Simulation summary

LiBiMgCl6 in P312 by r2SCAN+rVV10 → maximum eigenvalue of the hole effective-mass tensor 2.51 m_0, energy separation between the highest and second-highest valence bands at the VBM k-point 0.64 eV, minimum energy separation to the next conduction band for states near the CBM 0.38 eV, minimum VB1–VB2 splitting over states near the VBM 0.54 eV
ZrCo (B$_{2}$) with the Co-richness parameter set to 1 by our DFT code (PBE, five facets) → average E$_{surf}$ 1.60 J m-2, area fraction of the dominant facets 72.2 %, surface stress (mean) 3.20 N/m
oxygen-bridged dimer Cl-Si(O)(O)-O-Si-CH$_{3}$ strained by +0.5% by DFT (PBE) → strain and steric energy penalty 0.85 eV per dimer
aluminum-doped 4H-SiC with a doping concentration of 10^18.9 cm⁻³, grown at 1900 °C, an anion share of 1 and a hydrogen pressure of 10^−1 bar by HSE06 defect energies in mass action (remark: hydrogen from H2 or its compound with the anion, whichever gives it the lower chemical potential) → log₁₀ of the hole density in cm⁻³ 17.74, log10 of the compensating charge density in cm⁻³ 14.14, supersaturation of the dopant -0.838 eV
Cr$_{3}$B$_{4}$ in Immm, no. 71 by DFT (PBE) → calculated density 5.93 g/cc, energy above the lowest-energy combination of other phases 24 meV atom⁻¹, energy of cohesion 5.80 eV per atom, density of states at the Fermi energy 0.68 per eV per atom [experiment: density 5.76 g/cm³ (theoretical density)]
4H-SiC, doped with 10^20.23 cm⁻³ Ga, grown at 2200 °C with anion share 1 by HSE06 with charged-cell correction → acceptor ionization energy 0.312 eV
Ca2BiI in R-3m by DFT (r2SCAN) → heat of formation -1.36 eV per atom
PdK$_{2}$As$_{2}$ in Cmcm, no. 63 by r2SCAN+rVV10 → volume per atom 27.4 Å³/atom
IrLa$_{2}$Li(111) slab in Fm$\bar{3}$m, no. 225 by DFT (PBE) (remark: perhaps lowered by a distortion) → γ$_{surf}$ 0.51 J m-2
NbN/7 ML AlN/GaN at −2.4% strain with In in channel plane 3 by DFT (PBEsol) (remark: planes in order from the GaN) → sheet carrier density n$_{s}$ 18.2 10¹²/cm², mean value of the barrier height 1.79 eV, minimum nitride-plane buckling 0.60 Å, depth of the two-dimensional electron gas 5.76 Å, subband splitting energy 1.18 eV
HKMG stack (NbN metal, 1.8 nm HfO$_{2}$ high-k, 1 nm SiO$_{2}$ IL) with 1 Al at the cap plane, 3 N at the O plane and 2 atom(s) missing from the second plane by our DFT code (r2SCAN) → V$_{T}$ -0.220 V, log10 of the gate leakage current density -3.38 A/cm², effective work function of the gate electrode (Φ$_{m}$,eff) 4.00 eV
BaNiSn2 in Cmcm by DFT (r2SCAN) → volume per atom 26.2 Å³/atom
BaRuO5 in R32 by hybrid DFT (HSE06) → calculated energy band gap 2.17 eV
Cd$_{3}$Zn$_{3}$B$_{4}$O$_{12}$ in R3, no. 146 by DFT (r2SCAN) → total magnetic moment per atom 0.00 Bohr magnetons per atom
Ga$_{2}$CuTlO$_{4}$ in C2, no. 5 by HSE06+D3 → calculated smallest valence-to-conduction band separation at the same k-point 3.00 eV, calculated density 6.94 g/cc
Na$_{3}$SbS$_{4}$ (sodium thioantimonate) in Cmc2$_{1}$, no. 36 by DFT (r2SCAN) → total magnetic moment per atom 0.00 Bohr magnetons per atom
Sc$_{16}$Pb$_{4}$O$_{19}$F$_{18}$ in C2, no. 5 by HSE06+D3 → volume per atom 12.2 Å³/atom
ZnSe–ZnS alloy (42% ZnS) doped with N to 10^15.6 cm⁻³, grown at 600 °C, anion share 0.22 and a hydrogen partial pressure of 10^0 bar, with a post-growth anneal at 600 °C by VASP (PBEsol with hybrid band edges) (remark: hydrogen from H2 or its compound with the anion, whichever gives it the lower chemical potential) → log₁₀ of the hole density in cm⁻³ 15.53, log10 of the compensating charge density in cm⁻³ 13.67
AlScMgO$_{4}$ in R3m, no. 160 by DFT (r2SCAN) → heat of formation -3.38 eV per atom
Al$_{9}$CuCa in P4/nmm, no. 129, spin-unpolarized by DFT (r2SCAN) → heat of formation -0.07 eV per atom
CsNi2S2 in I4/mmm by DFT (PBE) → calculated density 5.01 g/cc, energy above the lowest-energy combination of other phases 84 meV atom⁻¹, energy of cohesion 3.87 eV per atom, density of states at the Fermi energy 0.92 per eV per atom
Ca2(BF4)F3 in C2/m by PBEsol ΔSCF → Stokes shift of Ce(III) luminescence 0.22 eV
LaNiGe3 in I4mm, interstitial H by DFT (LDA) → interstitial hydrogen binding energy -0.51 eV, effective volume of one added hydrogen atom 3.9 Å3, net cell magnetic moment change ΔM for one added H atom 0.00 μB
Pd7InPo2 in I4/mmm by DFT (r2SCAN) → total magnetic moment per atom 0.00 Bohr magnetons per atom